Crystal  Symmetry  Theory  Result
Fe$_{2}$Mo$_{3}$O$_{12}$  P2$_{1}$/c, no. 14  r2SCAN+U  mass density 3.55 g/cm³; decomposition energy ΔE$_{d}$ (compound minus competing phases) -12 meV atom⁻¹
Ca$_{4}$SnAs$_{4}$  P$\bar{4}$3n, no. 218  r2SCAN meta-GGA  mass density 3.93 g/cm³; decomposition energy ΔE$_{d}$ (compound minus competing phases) 39 meV atom⁻¹; energy of cohesion 3.67 eV/atom
MnCo  Cmmm, no. 65  r2SCAN meta-GGA  mass density 7.80 g/cm³; decomposition energy ΔE$_{d}$ (compound minus competing phases) 29 meV atom⁻¹; energy of cohesion 4.14 eV/atom; total density of states (TDOS) at E$_{F}$ 0.31 per eV per atom
Hf4TaC5  R-3m  DFT (PBEsol)  mass density 13.29 g/cm³; decomposition energy ΔE$_{d}$ (compound minus competing phases) 12 meV atom⁻¹; total density of states (TDOS) at E$_{F}$ 0.22 per eV per atom
D019 Fe$_{3}$Sn  -  r2SCAN meta-GGA  mass density 8.39 g/cm³; decomposition energy ΔE$_{d}$ (compound minus competing phases) 64 meV atom⁻¹; energy of cohesion 4.25 eV/atom; total density of states (TDOS) at E$_{F}$ 0.56 per eV per atom
CsSiAsTe  P-43m  r2SCAN meta-GGA  mass density 2.93 g/cm³; decomposition energy ΔE$_{d}$ (compound minus competing phases) 112 meV atom⁻¹; energy of cohesion 3.15 eV/atom
SnGeTeSe  P6$_{3}$mc, no. 186  r2SCAN meta-GGA  mass density 5.52 g/cm³; decomposition energy ΔE$_{d}$ (compound minus competing phases) 17 meV atom⁻¹; energy of cohesion 3.22 eV/atom
Al6CrO12  R-3  r2SCAN+rVV10  mass density 4.09 g/cm³; decomposition energy ΔE$_{d}$ (compound minus competing phases) 180 meV atom⁻¹; energy of cohesion 6.02 eV/atom